With TASK, we obtain for MgO [P4₂/mnm, tetragonal] a calculated smallest direct gap of 5.915 eV. Measurements on MgO (rock-salt, Fm-3m) find a band gap of 8.0 eV (approximate value). Calculations on ScLi₂O₆I [R3̄, rhombohedral] (at 8 GPa) with LMBJ yield a calculated smallest direct gap of 4.838 eV. With DFT-LDA, we obtain for Cs₆OTe₂ [P3̄m1, trigonal] a calculated smallest direct gap of 1.562 eV. Calculations on AlPdZrLi [F4̄3m, cubic] with HSE yield a calculated smallest direct gap of 1.461 eV. With PBE0, we obtain for SnHgS₂ [P6₃mc, hexagonal] a calculated smallest direct gap of 2.279 eV. With rVV10, we obtain for PSe2 [C2] a calculated smallest direct gap of 1.262 eV. Calculations on gamma′-GaSe [R3̄m, rhombohedral] (-3% biaxial strain in the (0001) plane) with TASK yield a calculated smallest direct gap of 3.026 eV. In the lab, unstrained GaSe (mixed γ-ε) shows a smallest direct gap of 2.13 eV (single crystal, 1.5 K, at zone centre, mixed γ-ε stacking, exciton series fit). With GGA-PBEsol, we obtain for Be₂SSe [P4̄m2, tetragonal] (at 4.5 GPa) a calculated smallest direct gap of 2.424 eV. With r2SCAN0, we obtain for BiLi₂K [R3̄m, rhombohedral] a calculated smallest direct gap of 1.561 eV. With evGW0@r2SCAN, we obtain for Cd₂SrF₆ [P3̄1m, trigonal] a calculated smallest direct gap of 8.289 eV. With AM05, we obtain for Cd₃MgS₂Se₂ [R3m, rhombohedral] a calculated smallest direct gap of 0.921 eV. Calculations on PS [C2/c, monoclinic] (at 4 GPa) with vdW-DF-C09 yield a calculated smallest direct gap of 1.060 eV.